Relaxed structures from a DFT study of these cases:
- C on O's site with added H near the interface of amorphous Al2O3 on amorphous InGaZnO4
- C on O's site near the interface of amorphous Al2O3 on amorphous InGaZnO4

They can include metastable forms and reference structures, such as a clean host or a free molecule. Learned potentials proposed many of the starting structures, and made any amorphous part.

A periodic cell (Al52CGa20In20O157Zn20, charge +6), relaxed in r2SCAN:
270
Lattice="11 0 0 0 11 0 0 0 25.6374" pbc="T T T"
Ga 8.503 3.615 0.137
O 0.347 10.196 0.118
O 7.599 9.588 0.187
Zn 3.597 0.616 0.541
In 2.689 3.919 0.488
Zn 7.007 0.358 0.735
O 9.27 5.239 0.861
O 6.014 7.324 0.935
In 3.715 7.567 0.874
Ga 5.759 5.129 1.018
In 0.22 6.093 1.047
In 9.424 9.241 1.02
O 1.522 7.856 1.137
O 5.831 3.15 1.16
O 3.947 5.457 1.198
O 3.308 9.946 1.44
Zn 0.036 2.652 1.483
O 9.12 2.646 1.649
O 3.359 2.125 1.817
Zn 1.429 9.999 1.764
O 1.104 4.231 2.017
O 5.856 0.363 2.403
O 0.86 1.006 2.4
Ga 5.293 2.155 2.549
O 8.842 10.686 2.477
Zn 8.54 5.529 2.581
O 8.863 7.699 2.631
O 6.426 5.412 2.771
O 4.288 7.85 2.902
In 6.508 7.553 3.091
O 0.583 6.569 3.217
In 4.355 9.981 3.188
Ga 10.404 0.276 3.266
Ga 2.398 1.783 3.396
O 0.302 9.56 3.441
Zn 8.823 2.889 3.537
Zn 2.488 7.299 3.461
Ga 10.371 7.88 3.74
Ga 1.262 4.741 3.809
O 7.027 2.192 3.894
Zn 4.762 4.846 3.888
In 7.366 0.083 4.122
O 4.407 2.754 4.072
O 9.048 4.68 4.223
O 2.99 5.499 4.178
O 2.986 0.191 4.335
O 5.995 9.375 4.325
O 1.414 2.944 4.367
O 9.713 1.361 4.551
Zn 1.638 9.764 5.039
O 7 7.092 5.151
O 2.828 8.259 5.183
Ga 5.864 2.63 5.295
O 5.832 4.44 5.542
O 10.218 7.92 5.522
O 0.738 5.175 5.609
In 7.812 5.17 5.779
O 8.276 10.313 5.861
O 5.856 0.973 6.03
In 5.117 8.22 6.042
Zn 3.907 0.56 6.085
Zn 0.833 3.248 6.152
In 2.515 6.258 6.185
In 8.394 8.262 6.404
In 9.97 0.67 6.506
O 0.615 10.38 6.531
Zn 10.61 6.296 6.622
O 2.763 2.027 6.74
O 4.374 6.526 6.94
O 4.411 9.994 7.111
C 3.198 3.117 7.234
O 2.447 4.128 7.339
O 8.837 6.297 7.297
O 10.64 2.515 7.364
Zn 5.468 5.005 7.502
O 1.141 7.235 7.511
O 6.675 8.602 7.52
O 7.381 4.031 7.605
In 6.731 10.746 7.63
O 4.435 3.165 7.679
Ga 0.599 9.053 7.789
O 8.629 0.691 8.069
O 9.938 8.907 8.611
In 7.922 2.481 8.838
Ga 3.656 9.864 8.784
O 6.125 1.343 9.01
Zn 8.237 5.36 8.989
O 1.926 9.266 9.071
O 6.057 5.822 9.201
O 3.389 0.625 9.335
Ga 4.506 2.039 9.308
Zn 1.98 7.183 9.273
In 0.147 2.792 9.359
In 6.542 7.987 9.587
O 4.569 8.624 9.756
O 7.258 9.957 9.8
O 0.178 0.765 9.86
O 9.27 3.751 9.86
In 9.348 10.735 9.926
Ga 9.943 7.816 10.196
O 8.307 6.916 10.257
O 4.262 3.466 10.426
O 3.268 6.369 10.417
O 0.428 6.83 10.422
Ga 4.807 5.293 10.461
Zn 1.863 0.031 10.554
O 1.28 3.919 10.606
O 8.194 1.37 10.719
Zn 6.517 0.371 10.884
O 9.85 9.281 11.346
Ga 2.718 3.161 11.512
Ga 3.912 7.982 11.466
O 2.916 9.749 11.783
O 2.253 1.47 11.892
In 8.998 2.79 11.931
In 1.53 5.822 11.887
O 5.603 5.973 11.962
O 5.312 1.14 12.149
Zn 7.585 6.261 12.092
O 5.428 8.681 12.278
O 8.362 4.598 12.61
O 2.912 4.465 12.73
Zn 4.591 10.444 12.742
O 2.786 7.35 12.845
O 10.171 1.363 12.885
Ga 9.599 8.917 13.116
Ga 0.983 1.276 13.181
O 8.062 7.847 13.197
Ga 1.976 9.059 13.264
Zn 4.555 5.107 13.404
O 0.305 8.186 13.456
Ga 5.923 2.015 13.643
O 0.247 5.493 13.567
O 7.778 2.184 13.773
Ga 6.459 8.534 13.809
O 5.898 3.834 13.958
O 1.333 10.703 13.995
Al 7.715 4.09 14.185
O 6.171 10.318 14.166
O 0.992 2.693 14.308
Al 10.978 4.085 14.519
Al 0.469 6.886 14.632
O 9.426 9.965 14.596
In 9.275 1.068 14.87
O 3.069 9.171 14.909
O 9.333 3.768 15.043
O 7.421 5.632 15.106
O 4.142 5.796 15.288
O 5.668 7.692 15.339
O 5.306 1.535 15.361
O 1.958 6.753 15.514
Al 3.634 7.568 15.454
O 10.132 7.179 15.696
Al 1.942 10.39 15.679
Al 6.151 0.025 15.758
O 3.063 3.444 15.839
Al 5.813 5.796 15.914
Al 2.492 5.095 16.043
Al 9.806 8.967 16.038
Al 1.415 2.555 16.113
O 0.68 4.349 16.152
Al 8.555 6.512 16.21
O 7.807 0.356 16.294
O 2.209 1.007 16.254
Al 4.592 2.821 16.401
O 8.176 8.306 16.419
O 0.441 9.622 16.38
O 10.52 1.915 16.501
O 5.704 4.185 16.813
Al 9.648 3.5 16.862
O 5.486 9.821 16.862
Al 6.522 8.325 16.989
O 8.87 5.13 17.311
O 3.869 7.715 17.3
O 7.986 2.81 17.378
O 6.675 6.463 17.427
O 2.684 10.155 17.596
Al 7.21 4.346 17.736
O 2.497 5.287 17.803
Al 7.89 1.143 17.866
O 4.272 1.93 17.875
Al 4.154 9.352 17.894
Al 2.614 1.055 18.106
O 1.527 2.596 18.06
Al 0.928 9.585 18.093
Al 2.706 6.903 18.39
O 10.298 3.505 18.606
Al 1.17 4.346 18.623
O 1.372 7.982 18.639
O 10.183 9.099 18.614
O 6.464 0.549 18.7
Al 10.912 1.794 18.725
O 9.34 0.828 18.813
O 6.738 8.555 18.769
O 0.897 0.207 18.864
O 0.118 5.749 18.988
Al 7.222 6.854 19.209
Al 9.447 5.071 19.325
Al 5.06 1.54 19.423
O 7.448 4.765 19.43
O 8.948 6.86 19.402
Al 10.696 7.456 19.353
O 4.53 9.372 19.655
Al 9.479 10.303 19.685
O 3.349 0.865 19.842
Al 6.387 10.012 19.831
O 3.516 6.745 19.925
O 2.001 4.247 20.27
O 5.862 2.875 20.399
O 5.977 6.453 20.408
O 0.51 1.904 20.525
O 8.004 10.176 20.558
Al 4.846 7.797 20.717
Al 0.995 0.204 20.767
Al 6.12 4.692 20.808
O 5.559 0.391 20.904
Al 2.993 5.501 21.05
O 2.102 9.82 20.997
Al 3.794 10.498 20.957
O 9.715 4.772 21.094
O 0.113 7.498 21.077
O 10.481 10.381 21.095
Al 1.425 3.046 21.425
O 6.162 8.828 21.499
Al 6.485 1.743 21.68
O 4.42 4.679 21.73
Al 1.697 8.15 21.825
Al 0.123 5.784 21.893
O 3.655 8.184 22.014
O 8.172 2.217 22.108
O 1.892 6.303 22.138
Al 7.617 9.528 22.145
Al 8.735 3.948 22.305
O 7.158 4.821 22.329
O 2.826 2.413 22.366
O 0.621 4.015 22.584
O 0.978 0.465 22.799
Al 10.533 10.065 22.815
O 3.953 10.872 22.784
Al 4.187 3.393 22.915
O 9.073 8.922 22.953
O 7.094 0.043 23.087
O 5.643 2.385 23.111
Al 2.615 0.883 23.236
O 0.766 8.826 23.311
O 10.236 5.983 23.418
Al 4.236 7.928 23.616
Al 8.38 1.3 23.652
Al 6.677 5.733 23.775
Al 5.428 10.795 23.772
Al 9.428 7.419 23.889
O 9.815 0.354 23.954
O 9.267 3.637 24.01
O 5.152 6.505 23.958
Al 0.024 4.136 24.204
O 7.717 7.105 24.277
O 5.442 9.105 24.289
Al 0.449 0.82 24.702
O 4.122 3.451 24.683
O 2.89 8.167 24.703
O 2.254 0.89 24.91
Al 5.781 2.63 25.003
O 7.572 1.93 25.127
O 6.786 4.545 25.128
Al 1.119 8.55 25.053
O 5.289 0.809 25.227
O 0.283 2.539 25.183
O 1.202 5.072 25.155
Al 6.677 8.221 25.206
O 10.345 7.809 25.399

A periodic cell (Al52CGa20In20O157Zn20, charge +6), relaxed in HSE06:
270
Lattice="11 0 0 0 11 0 0 0 25.6374" pbc="T T T"
Ga 8.499 3.618 0.141
O 0.322 10.188 0.097
O 7.586 9.586 0.185
Zn 3.572 0.61 0.507
In 2.684 3.949 0.463
Zn 6.966 0.351 0.693
In 3.699 7.583 0.841
O 9.279 5.228 0.865
O 6 7.351 0.929
Ga 5.738 5.133 1.006
In 0.213 6.087 1.022
In 9.4 9.216 1.004
O 5.808 3.154 1.146
O 3.934 5.484 1.139
O 1.507 7.843 1.084
O 3.296 9.957 1.433
Zn 0.031 2.652 1.458
O 9.12 2.655 1.649
Zn 1.416 9.969 1.729
O 3.345 2.105 1.82
O 1.127 4.219 1.998
O 5.846 0.372 2.388
O 0.848 0.993 2.373
Ga 5.226 2.137 2.496
O 8.871 10.638 2.504
Zn 8.533 5.533 2.582
O 8.897 7.687 2.602
O 6.408 5.419 2.748
O 4.269 7.875 2.86
In 6.458 7.54 3.069
O 0.621 6.558 3.185
In 4.348 9.994 3.167
Ga 10.427 0.237 3.275
Ga 2.346 1.739 3.368
O 0.345 9.54 3.432
Zn 2.52 7.276 3.47
Zn 8.873 2.854 3.561
Ga 10.403 7.864 3.701
Ga 1.308 4.736 3.791
Zn 4.8 4.809 3.944
O 7.126 2.104 3.955
In 7.377 0.028 4.085
O 4.489 2.754 4.057
O 9.029 4.667 4.218
O 3.025 5.489 4.182
O 2.99 0.186 4.327
O 5.981 9.364 4.294
O 1.466 2.951 4.361
O 9.847 1.359 4.565
O 6.984 7.075 5.106
Zn 1.649 9.743 5.055
O 2.845 8.241 5.183
Ga 5.927 2.58 5.274
O 10.195 7.922 5.473
O 5.893 4.385 5.566
O 0.754 5.189 5.585
In 7.832 5.165 5.783
O 8.286 10.32 5.837
In 5.088 8.238 6.04
Zn 3.902 0.558 6.101
O 5.835 0.966 6.084
Zn 0.852 3.263 6.143
In 2.524 6.252 6.188
In 8.356 8.256 6.302
In 9.999 0.671 6.51
O 0.614 10.352 6.543
Zn 10.624 6.337 6.591
O 2.779 2.034 6.766
O 4.399 6.508 6.883
O 4.37 9.969 7.11
C 3.212 3.125 7.24
O 2.469 4.138 7.302
O 8.838 6.327 7.258
O 10.689 2.5 7.372
Zn 5.489 4.998 7.505
O 1.154 7.241 7.51
O 6.68 8.623 7.471
O 7.435 4.05 7.641
In 6.768 10.758 7.628
O 4.428 3.179 7.712
Ga 0.62 9.058 7.828
O 8.653 0.7 8.06
O 9.985 8.923 8.674
In 7.947 2.478 8.849
Ga 3.679 9.855 8.806
O 6.153 1.358 9.018
Zn 8.275 5.369 8.978
O 1.956 9.254 9.091
O 6.042 5.843 9.197
Ga 4.53 2.042 9.315
Zn 1.954 7.173 9.298
O 3.429 0.617 9.358
In 0.153 2.777 9.369
In 6.56 7.985 9.529
O 4.612 8.641 9.789
O 7.272 9.953 9.761
O 0.185 0.762 9.876
O 9.288 3.725 9.879
In 9.367 10.726 9.928
O 8.306 6.918 10.249
Ga 9.942 7.824 10.235
O 4.28 3.469 10.434
O 3.279 6.389 10.427
Ga 4.809 5.307 10.465
O 0.418 6.827 10.46
Zn 1.888 0.048 10.571
O 1.304 3.927 10.565
O 8.225 1.355 10.724
Zn 6.542 0.367 10.876
O 9.81 9.282 11.382
Ga 2.72 3.175 11.492
Ga 3.913 7.99 11.483
O 2.915 9.752 11.805
O 2.24 1.497 11.904
In 1.533 5.825 11.909
In 8.989 2.775 11.952
O 5.607 5.955 11.97
Zn 7.582 6.254 12.098
O 5.35 1.116 12.175
O 5.4 8.672 12.341
O 8.36 4.582 12.622
O 2.913 4.47 12.715
O 2.761 7.356 12.843
Zn 4.594 10.441 12.772
O 10.182 1.398 12.931
Ga 0.995 1.293 13.211
O 8.051 7.841 13.22
Ga 9.584 8.911 13.151
Ga 1.97 9.059 13.279
Zn 4.56 5.085 13.41
O 0.295 8.195 13.486
O 0.256 5.494 13.591
Ga 5.938 2.003 13.667
O 7.788 2.182 13.799
Ga 6.456 8.53 13.841
O 5.905 3.82 13.977
O 1.346 10.713 14.008
Al 7.719 4.087 14.201
O 6.185 10.311 14.203
O 1.003 2.709 14.335
Al 10.981 4.091 14.547
O 9.424 9.964 14.63
Al 0.468 6.89 14.652
In 9.275 1.062 14.891
O 3.059 9.162 14.925
O 9.335 3.786 15.063
O 7.417 5.625 15.127
O 4.14 5.796 15.296
O 5.307 1.529 15.379
O 5.666 7.684 15.366
O 1.957 6.747 15.531
Al 3.627 7.564 15.473
O 10.125 7.178 15.712
Al 1.939 10.389 15.691
Al 6.156 0.024 15.785
O 3.065 3.445 15.859
Al 5.807 5.791 15.927
Al 1.416 2.561 16.133
Al 2.494 5.094 16.059
Al 9.805 8.961 16.066
O 0.684 4.352 16.179
Al 8.549 6.509 16.224
O 7.806 0.372 16.313
O 2.198 1.007 16.269
Al 4.592 2.818 16.415
O 8.171 8.296 16.441
O 0.443 9.616 16.387
O 10.51 1.921 16.508
O 5.699 4.183 16.826
Al 9.64 3.502 16.876
O 5.49 9.816 16.88
Al 6.514 8.312 17.003
O 8.868 5.134 17.33
O 3.861 7.716 17.312
O 7.982 2.824 17.4
O 6.671 6.45 17.442
O 2.681 10.156 17.601
Al 7.203 4.361 17.743
O 2.493 5.291 17.817
Al 7.886 1.157 17.88
O 4.265 1.927 17.885
Al 4.149 9.352 17.896
Al 2.609 1.055 18.113
O 1.523 2.596 18.069
Al 0.927 9.585 18.096
Al 2.695 6.906 18.397
O 10.301 3.511 18.611
Al 1.156 4.35 18.617
O 1.365 7.987 18.649
O 10.176 9.099 18.6
O 6.459 0.556 18.706
Al 10.909 1.797 18.722
O 9.338 0.834 18.813
O 6.713 8.539 18.782
O 0.89 0.206 18.863
O 0.11 5.755 18.985
Al 7.214 6.842 19.222
Al 9.441 5.08 19.318
Al 5.052 1.539 19.43
O 7.432 4.778 19.438
O 8.94 6.864 19.401
Al 10.686 7.459 19.351
O 4.521 9.379 19.654
Al 9.476 10.305 19.672
O 3.342 0.864 19.844
Al 6.376 10.013 19.829
O 3.514 6.746 19.926
O 1.988 4.256 20.268
O 5.85 2.88 20.404
O 5.971 6.457 20.427
O 0.507 1.901 20.521
O 7.999 10.174 20.541
Al 4.843 7.805 20.709
Al 0.983 0.203 20.761
Al 6.108 4.696 20.817
O 5.553 0.397 20.903
Al 2.982 5.507 21.047
O 2.091 9.823 20.995
Al 3.783 10.496 20.951
O 9.703 4.778 21.083
O 0.102 7.499 21.07
O 10.471 10.378 21.082
Al 1.412 3.052 21.413
O 6.151 8.847 21.494
Al 6.483 1.749 21.676
O 4.405 4.683 21.735
Al 1.684 8.151 21.813
Al 0.109 5.786 21.882
O 3.646 8.191 22
O 8.16 2.245 22.099
O 1.877 6.309 22.129
Al 7.607 9.55 22.133
Al 8.726 3.974 22.304
O 7.144 4.833 22.337
O 2.805 2.418 22.361
O 0.6 4.017 22.57
O 0.959 0.459 22.783
Al 10.515 10.066 22.8
O 3.938 10.883 22.769
Al 4.173 3.385 22.903
O 9.054 8.931 22.941
O 7.092 0.073 23.064
O 5.627 2.379 23.105
Al 2.593 0.882 23.215
O 0.743 8.823 23.293
O 10.198 5.979 23.391
Al 8.381 1.337 23.64
Al 4.238 7.972 23.599
Al 5.423 10.831 23.737
Al 6.668 5.751 23.778
O 9.799 0.364 23.93
Al 9.418 7.426 23.868
O 9.253 3.625 24.007
O 5.164 6.562 23.969
Al 0.01 4.109 24.191
O 7.713 7.116 24.272
O 5.445 9.145 24.267
Al 0.431 0.809 24.681
O 4.109 3.453 24.67
O 2.888 8.204 24.682
O 2.231 0.882 24.884
Al 5.772 2.641 24.99
Al 1.1 8.551 25.027
O 7.558 1.942 25.118
O 6.773 4.559 25.128
O 1.174 5.054 25.14
O 5.273 0.822 25.207
O 0.266 2.523 25.16
Al 6.655 8.227 25.185
O 10.328 7.809 25.376

A periodic cell (Al52CGa20In20O157Zn20, charge +6), relaxed in HSE06:
270
Lattice="11 0 0 0 11 0 0 0 25.6374" pbc="T T T"
O 7.637 9.652 0.15
O 0.267 10.154 0.091
Ga 8.459 3.549 0.232
In 2.568 4.08 0.439
Zn 3.556 0.598 0.517
Zn 6.951 0.373 0.665
In 3.602 7.645 0.877
In 9.446 9.194 0.95
Ga 5.634 4.998 1.009
O 9.113 5.135 0.977
O 5.881 7.603 0.999
O 1.384 7.844 1.039
O 3.883 5.533 1.121
In 10.989 6.163 1.101
O 5.776 3.086 1.174
O 3.318 9.904 1.434
Zn 0.077 2.572 1.52
O 9.166 2.462 1.613
Zn 1.425 9.895 1.704
O 3.429 1.94 1.942
O 1.161 4.132 2.045
O 9.504 7.517 2.31
O 5.908 0.297 2.424
O 0.875 0.917 2.411
Ga 5.277 2.075 2.586
O 8.923 10.439 2.63
O 6.325 5.392 2.691
Zn 8.461 5.596 2.738
O 4.157 7.873 2.937
In 6.247 7.481 3.082
In 4.357 10.004 3.18
Ga 10.469 0.129 3.326
O 0.837 6.46 3.29
Ga 2.368 1.646 3.422
Zn 8.916 2.746 3.51
O 0.522 9.517 3.503
Zn 2.605 7.164 3.711
Ga 10.65 7.827 3.709
O 7.143 2.069 3.946
Ga 1.378 4.654 3.863
Zn 4.884 4.732 4.021
In 7.381 10.982 4.132
O 4.56 2.726 4.152
O 9.235 4.524 4.152
O 3.119 5.365 4.347
O 3.066 0.144 4.436
O 1.529 2.87 4.432
O 5.931 9.256 4.383
O 9.88 1.285 4.582
O 7.573 6.922 4.612
Zn 1.718 9.752 5.13
Ga 5.991 2.553 5.358
O 2.862 8.21 5.388
O 6.168 4.387 5.495
O 10.342 7.912 5.475
In 8.109 5.039 5.75
O 0.849 5.072 5.727
O 8.333 10.259 5.853
O 5.948 0.846 6.018
In 8.389 8.181 6.093
In 4.887 8.345 6.118
Zn 3.986 0.607 6.229
Zn 1.013 3.137 6.251
In 2.632 6.042 6.388
In 10.002 0.61 6.524
Zn 10.745 6.352 6.615
O 0.665 10.348 6.614
O 4.561 6.459 6.831
O 2.84 2.002 6.942
O 8.917 6.312 7.227
C 3.405 3.106 7.282
O 4.664 3.198 7.296
O 6.691 8.468 7.282
O 4.457 10.033 7.322
O 10.742 2.412 7.398
Zn 5.648 4.923 7.437
O 7.607 3.996 7.648
O 2.635 4.091 7.57
O 1.259 7.198 7.609
In 6.757 10.666 7.656
Ga 0.698 9.019 7.851
O 8.653 0.659 8.089
O 10.058 8.907 8.694
In 7.816 2.368 8.902
O 6.058 1.347 8.965
Zn 8.431 5.246 8.95
Ga 3.764 9.798 9.014
O 5.989 5.687 9.213
O 1.997 9.26 9.164
In 6.575 7.771 9.293
In 0.154 2.669 9.376
Zn 2.015 7.253 9.429
O 7.293 9.733 9.603
O 3.565 0.474 9.711
O 4.649 8.408 9.817
O 9.247 3.505 9.933
In 9.389 10.678 9.886
O 0.205 0.704 10.003
Ga 4.828 1.656 10.246
O 8.327 6.8 10.183
Ga 9.908 7.798 10.206
Ga 4.73 5.264 10.47
O 0.391 6.819 10.469
O 4.277 3.416 10.556
O 1.213 3.843 10.645
O 3.181 6.339 10.626
Zn 1.895 10.977 10.667
O 8.075 1.066 10.858
Zn 6.725 10.624 11.234
O 9.747 9.234 11.377
Ga 2.674 3.172 11.557
Ga 4.269 7.85 11.649
In 1.37 5.68 11.835
In 8.867 2.645 11.93
O 5.512 6.214 11.906
O 2.994 9.673 11.875
O 5.361 1.111 12.042
O 2.3 1.473 11.998
Zn 7.598 6.283 12.067
O 5.747 9.006 12.166
O 8.282 4.545 12.519
O 2.825 4.515 12.754
Zn 4.497 10.482 12.889
O 10.143 1.387 12.95
Ga 0.956 1.289 13.223
O 8.117 7.84 13.228
Ga 9.689 8.893 13.158
O 3.344 7.478 13.261
Zn 4.465 5.219 13.406
O 0.432 8.145 13.405
Ga 2.08 9.057 13.355
Ga 5.876 2.067 13.605
O 0.17 5.512 13.554
O 7.715 2.193 13.789
O 5.847 3.891 13.788
Ga 6.571 8.644 13.842
O 1.304 10.704 14.001
Al 7.672 4.12 14.129
O 6.135 10.422 14.187
O 0.981 2.741 14.297
Al 10.93 4.096 14.511
Al 0.446 6.881 14.643
O 9.429 9.955 14.614
In 9.25 1.071 14.886
O 9.28 3.809 15.006
O 3.084 9.303 14.998
O 7.378 5.654 15.059
Al 3.641 7.595 15.219
O 5.245 1.604 15.317
O 4.14 5.805 15.31
O 5.674 7.748 15.257
O 1.951 6.777 15.467
O 10.094 7.227 15.666
Al 1.902 10.456 15.707
Al 6.105 0.114 15.792
O 3.023 3.495 15.837
Al 5.791 5.835 15.903
Al 2.482 5.15 16.046
Al 1.377 2.616 16.114
O 0.64 4.403 16.126
Al 9.783 8.997 16.107
Al 8.505 6.547 16.169
O 7.774 0.41 16.284
O 2.174 1.073 16.256
O 10.482 1.965 16.443
Al 4.543 2.873 16.4
O 8.128 8.335 16.391
O 0.42 9.671 16.382
Al 9.605 3.536 16.831
O 5.696 4.206 16.764
O 5.458 9.865 16.836
Al 6.467 8.355 16.966
O 3.856 7.745 17.232
O 8.82 5.166 17.269
O 7.955 2.854 17.369
O 6.637 6.502 17.384
O 2.65 10.226 17.605
Al 7.173 4.383 17.718
O 2.464 5.33 17.8
Al 4.105 9.374 17.832
Al 7.861 1.196 17.862
O 4.245 1.986 17.869
Al 2.583 1.116 18.11
O 1.487 2.651 18.056
Al 0.915 9.64 18.091
Al 2.693 6.96 18.341
O 10.134 9.137 18.529
O 6.417 0.608 18.647
O 10.264 3.547 18.555
Al 1.119 4.404 18.605
O 1.342 8.028 18.6
Al 10.88 1.851 18.741
O 6.679 8.581 18.739
O 9.318 0.872 18.778
O 0.853 0.259 18.86
O 0.057 5.807 18.873
Al 7.173 6.882 19.191
Al 9.406 5.12 19.257
Al 10.657 7.491 19.29
Al 5.038 1.609 19.427
O 7.388 4.843 19.398
O 8.904 6.907 19.352
O 4.48 9.429 19.604
Al 9.445 10.336 19.631
O 3.312 0.947 19.832
Al 6.331 10.062 19.781
O 3.448 6.797 19.912
O 1.891 4.329 20.289
O 5.83 2.947 20.407
O 5.921 6.509 20.395
O 0.463 1.95 20.518
O 7.96 10.224 20.483
Al 4.792 7.858 20.688
Al 0.947 0.246 20.769
Al 6.086 4.753 20.829
O 5.542 0.471 20.857
Al 3.76 10.562 20.901
O 9.732 4.758 20.972
O 0.077 7.527 21.008
O 2.071 9.867 20.951
O 10.434 10.399 21.046
Al 2.922 5.571 21.058
Al 1.332 3.109 21.435
O 6.095 8.925 21.447
Al 6.486 1.82 21.7
O 4.345 4.733 21.74
Al 0.026 5.823 21.838
Al 1.648 8.197 21.776
O 3.598 8.201 21.993
O 8.134 2.423 22.117
Al 7.541 9.654 22.09
O 1.789 6.34 22.153
O 2.73 2.479 22.39
Al 8.782 4.231 22.384
O 7.113 4.95 22.351
O 0.51 4.051 22.623
O 0.933 0.499 22.736
O 3.927 10.936 22.707
Al 10.44 10.088 22.765
Al 4.107 3.443 22.921
O 8.962 8.977 22.891
O 7.062 0.198 22.999
O 5.56 2.443 23.11
O 9.773 5.936 23.129
Al 2.569 0.897 23.189
O 0.701 8.874 23.232
Al 8.438 1.529 23.634
Al 4.184 8.013 23.605
Al 5.403 10.889 23.692
Al 6.56 5.796 23.814
Al 9.247 7.439 23.782
O 9.782 0.415 23.901
O 5.043 6.572 23.986
O 9.26 3.522 24.083
O 5.423 9.198 24.218
Al 0.017 3.918 24.268
O 7.59 7.163 24.338
Al 0.437 0.729 24.677
O 4.004 3.459 24.707
O 2.824 8.226 24.675
O 2.232 0.711 24.852
Al 5.72 2.652 24.987
Al 1.026 8.503 24.961
O 7.51 1.971 25.125
O 6.648 4.541 25.11
O 5.245 0.833 25.191
O 0.388 2.437 25.205
O 0.939 5.093 25.196
O 10.281 7.764 25.194
Al 6.605 8.343 25.229
